Simulation summary

HfZr4O10 (I4/m), neutral Hf-on-Zr antisite, 45-atom cell, from the pure elements | r2SCAN meta-GGA | E_f -0.1 eV